## sphalerite ZnTe, Hᵢ
DD-RSH-CAM results
shortest H–Te separation, defect charge +1: 1.68 Å
shortest H–Zn separation, defect charge -1: 1.72 Å

## trigonal Te, H_Te
r2SCAN+rVV10 results
shortest H–Te separation, defect charge +1: 1.73 Å
displacement of H from the lattice site in charge state +1: 1.24 Å
shortest H–Te separation, defect charge -1: 1.70 Å
displacement of H from the lattice site in charge state -1: 1.21 Å

## rhombohedral Sb₂Te₃ (space group No. 166), Hᵢ
r2SCAN+rVV10 results
shortest H–Te separation, defect charge +1: 1.91 Å
shortest H–Sb separation, defect charge -1: 1.75 Å

## alpha-TeO2 (space group P41212), H on O's site
HSE06 results
shortest H–Te separation, defect charge +1: 1.68 Å
displacement of H from the lattice site in charge state +1: 0.37 Å
shortest H–Te separation, defect charge -1: 1.71 Å
displacement of H from the lattice site in charge state -1: 1.00 Å